{"formula": "ordered Mg0.75Zn0.25S", "sg": "P-43m, No. 215", "xc": "HSE", "theoretical lowest direct band-gap energy E_dir [eV]": 4.124}